Computed values

Compound & System & Functional & Remark & Result \\
\hline
α-cristobalite SiO₂(101) with 4.9 ≡Si–OH per nm² and 2.5 added HCl per nm² & recoil ejection of H3O from the surface, kick along the outward normal to the group H3O as a whole, which has no covalent bonds to the surface and whose O lies 0.99 Å below the highest atom, 1.63 nm² cell at 0 K, one trajectory after a recoil of 1.678 eV, the departing fragment being the kicked atoms with any ligands that hung on them, less any that have broken away & r2SCAN molecular dynamics & may be off, as the trajectory didn't conserve energy well & rise of the departing fragment (at 119.89 fs) 3.52 Å; rise of the departing fragment (at 146.65 fs) 4.02 Å; rise of the departing fragment (at 179.56 fs) 4.51 Å; rise of the departing fragment (at 223.36 fs) 5.00 Å \\
initially bare Al(111), then modified (added Br: 1.2 per nm²) & recoil ejection of Br from the surface, kick along the outward normal to the Br atom, which has 1 Br-Al bond to the surface and is outermost, 0.83 nm² cell at 0 K, one trajectory after a recoil of 3.66 eV, the departing fragment being the kicked atoms with any ligands that hung on them, less any that have broken away & r2SCAN molecular dynamics & - & rise of the departing fragment (at 17.5 fs) 0.50 Å; rise of the departing fragment (at 38.52 fs) 1.04 Å; rise of the departing fragment (at 61.86 fs) 1.53 Å; rise of the departing fragment (at 94.65 fs) 2.03 Å; rise of the departing fragment (at 147.63 fs) 2.50 Å; rise of the departing fragment (at 178.79 fs) 3.00 Å \\
N-modified Mo(110) (3.6 N nm⁻² added to the bare surface) & recoil ejection of MoN from the surface, MoN incl. shared ligands, outward surface-normal recoil of 10.93 eV (one trajectory), 10 Mo-Mo and 2 N-Mo surface bonds, Mo 1.08 Å below the top atom, 0.84 nm² cell, 0 K, fragment: kicked atoms plus attached ligands, detached ones removed & r2SCAN molecular dynamics & - & rise of the departing fragment (at 134.97 fs) 3.53 Å; rise of the departing fragment (at 199.18 fs) 4.01 Å; rise of the departing fragment (at 232.86 fs) 4.76 Å \\
fluorinated monoclinic HfO2(-111), with 18.3 F per nm², then modified (O replaced by 2 F: 2.3 per nm²) & recoil ejection of HfF2 from the surface, single trajectory, 10.04 eV kick to the whole HfF₂ group along the outward normal (5 Hf-F surface bonds, Hf 1.52 Å below the topmost atom), 1.31 nm² cell at 0 K, fragment taken as the kicked atoms with the ligands they carried, less any lost on the way & r2SCAN molecular dynamics & may be off, as the trajectory didn't conserve energy well & rise of the departing fragment (at 231.67 fs) 3.52 Å; rise of the departing fragment (at 292.24 fs) 4.00 Å; rise of the departing fragment (at 370.09 fs) 4.50 Å \\
wurtzite-phase ZnO (101̄0), bare prior to replacing O with 2 Cl (0.7 per square nanometre) & recoil ejection of ZnCl from the surface, Zn at z_top − 1.71 Å (z_top = highest atom), ZnCl kicked as one unit along the outward normal with its shared ligands, bonded to the surface via 2 Zn-O, 1 Zn-Cl and 1 Cl-Zn, A = 1.34 nm², T = 0 K, 7.225 eV recoil, single trajectory, fragment = kicked atoms + ligands that went with them − any that came off & r2SCAN molecular dynamics & may be off, as the trajectory didn't conserve energy well & rise of the departing fragment (at 202.6 fs) 3.52 Å; rise of the departing fragment (at 271.6 fs) 4.03 Å \\
(1̄11) facet of monoclinic ZrO₂, bare before replacement of O by 2 Br at 6.8 nm⁻² & recoil ejection of ZrBr3 from the surface, single trajectory, 2.348 eV kick to the whole ZrBr₃ group along the outward normal (3 Zr-Br surface bonds, Zr 2.12 Å below the topmost atom), 1.33 nm² cell at 0 K, fragment taken as the kicked atoms with the ligands they carried, less any lost on the way & r2SCAN molecular dynamics & may be off, as the trajectory didn't conserve energy well & rise of the departing fragment (at 44.04 fs) 0.50 Å; rise of the departing fragment (at 95.04 fs) 1.03 Å; rise of the departing fragment (at 149.04 fs) 1.50 Å; rise of the departing fragment (at 218.04 fs) 2.01 Å; rise of the departing fragment (at 305.03 fs) 2.51 Å; rise of the departing fragment (at 416.03 fs) 3.01 Å \\